DFT results

formula & symmetry & system & method & remark & magnetic moment [μB per atom] \\
\hline
monoclinic Cu1 F4 Na2 & P21/c & - & DFT-r2SCAN & - & 0.14 \\
Cr3Al4 & I4/mmm & -2.4% biaxial strain in the (001) plane, other dimensions held & DFT (LDA) & - & 0.24 \\
tetragonal Co2 Fe1 Nb1 & P4/mmm & - & MS1 & not the ground state & 1.49 \\
cubic Re2 V1 & Fd-3m & - & DFT-PBEsol & - & 0.35 \\
tetragonal Mn1 Ni4 Pd2 Pt1 & P4/mmm & - & PBEsol+SOC & - & 0.81 \\
tetragonal K2MoOCl5 (potassium oxopentachloromolybdate(V)) & I4mm & [100] axis strained uniaxially by -1% & revTPSS & - & 0.11 \\
rhombohedral Hf2 S6 V1 & R-3 & biaxially strained by -3% in the (0001) plane & PBEsol+SOC & - & 0.11 \\
cubic Mn1 O6 Sr2 U1 & Fm-3m & - & PBEsol+SOC & doubtful & 0.26 \\
Eu2STe & P4/mmm & +2% uniaxial strain along [100] & DFT-PBEsol & - & 3.48 \\
trigonal Nb1 S2 Se2 V1 & P-3m1 & - & DFT (LDA) & - & 0.00 \\
cubic Co4 Ir1 Ta1 & F-43m & biaxially strained by +1.5% in the (001) plane & DFT (LDA) & - & 0.65 \\
MnIrCoSn & F-43m & - & TPSS & - & 1.26 \\
monoclinic In3 Mo2 O12 W1 & C2/m & - & mTASK & - & 0.06 \\
tetragonal Cr2 Gd1 Ge2 & I4/mmm & same cell size and shape as NpCr2Ge2 & rMS-RPBEl & - & 1.40 \\
cubic Al3 Fe5 & Im-3m & (001)-plane biaxial strain: +2%, cell clamped out of plane & DFT-HSE06 & - & 1.63 \\
VCo2Pb & I4/mmm & on the lattice of VCo2Ge & DFT (LDA) & - & 0.33 \\